r²SCAN+rVV10 run on amorphous WO3 with 4.1 OH per nm² (a model of tungsten's native oxide), carrying the product of O-H* + Ru(EtCp)2 → O-Ru(EtCp)* + EtCpH, reaction Ru(EtCp)* + H2 → RuH* + EtCpH, simulation cell cross-section 1.46 nm² (remark: not checked against measurements; one patch of a glass that a learned potential made; the reference surface relaxed to a lower form) finished: reaction energy to the fully separated products, referenced to the separated reactants = 2.94 eV
RPBE//rev-vdW-DF2 run on Zn(C₂H₅)₂* dissociation into Zn(C₂H₅)* and C₂H₅* on Mo(110) (remark: this method puts whole depositions too far uphill) finished: reaction energy E_rxn, non-interacting separate adsorbates = -0.85 eV
rev-vdW-DF2//r²SCAN+rVV10 run on α-cristobalite SiO2(101) with 4.9 single silanols per nm², reaction O-AlMe(OiPr)* + O3 → O-AlMe(OCMe2-OOOH)* (oxidant's insertion; following O-H* + AlMe2(OiPr) → O-AlMe(OiPr)* + CH4; the grafted Al is bonded to one O and one OH of the surface), 1.63 nm² cell (remark: not checked against measurements) finished: adsorption energy prior to reaction, negative for binding = -0.36 eV, energy of reaction from isolated reactants to product, at the best site identified = -2.22 eV
r²SCAN on r²SCAN+rVV10 geometries run on amorphous silicon oxycarbide with 9% C and no H (modelled as Si42C10O64), reaction Si-C + HF → Si-F + H-C of one molecule with one Si-C bond, at one 1.89 Å bond picked as typical, with the attacked Si bonded to 3 O and 1 C, and the leaving C to 4 Si at angles of 107°, 114° and 117° to the bond (remark: barely checked against measurements; the glass is a bond-switching model; probably about 0.2 eV too low, to judge by coupled cluster on molecules) finished: relative TS energy ΔE_TS (w.r.t. the gas-phase reactant and guest-free glass) = 2.05 eV, transition-state energy above the molecule's lowest state beside the bond = 2.31 eV
ωB97M-V//ωB97X-D3(BJ) run on gas-phase dissociation TeH(tBu)⁺ → TeH⁺ + tBu (remark: not checked against measurements) finished: reaction energy for dissociation at 0 K = 3.04 eV
DFT-LDA run on an SnS-type monolayer of SnSe, relaxed from a polar start (remark: not checked against measurements; it has no polar well) finished: absolute VBM position (referenced to the vacuum above) = -4.282 eV, CBM energy referenced to the top-surface vacuum level = -3.684 eV
r²SCAN run on the Σ49 (853)[-111] symmetric tilt grain boundary in fcc Rh finished: shortest Rh-Rh contact = 2.47 Å
r²SCAN+rVV10 run on clean anatase TiO₂(101) surface, reaction HfCl3* → HfCl2* + Cl* (further dissociation; following HfCl4 → HfCl3* + Cl*; the grafted Hf is bonded to three O of the surface), periodic surface cell, 1.16 nm² (remark: not checked against measurements) finished: energy of reaction = 0.07 eV, E_rxn to the product, at the best site located = -0.13 eV
r²SCAN + T-matrix and Boltzmann transport run on diamond (C), iron interstitial defect (Feᵢ), neutral defect with 2 unpaired electrons (remark: this method missed its lab check; leaves out scattering by the defect's spin or reorientation; rough, as it's largely extrapolated to long waves) finished: κ_lat(300 K) at a defect concentration of 1×10²¹ cm⁻³ = 127 W/(m K)
PW6B95-D3(BJ)//ωB97X-D3(BJ) run on intermediate complex in the ligand exchange MoOCl₄ + BH₃ → MoH(O)Cl₃ + BH₂Cl in the gas phase, 2S+1 = 1, both reactant-side and product-side bonds present (remark: not checked against measurements) finished: enthalpy at 298 K with respect to the infinitely separated reactants = -75.9 kJ/mol
HSE06 on r²SCAN geometries run on indium nitride (InN) in P6₃mc, IDB*-type inversion domain boundary on the (10-10) plane, spacing between periodic images d = 31 Å (remark: not checked against measurements) finished: theoretical band gap of the perfect crystal = 0.676 eV
r²SCAN run on N on O's site in amorphous In2O3, at an O site originally bonded to In at 2.10 Å, In at 2.18 Å, In at 2.21 Å, In at 2.22 Å (remark: a learned potential made the glass; not checked against measurements, and a related check on crystals missed; one site in one model) finished: E(+/−) - E_VBM = 1.01 eV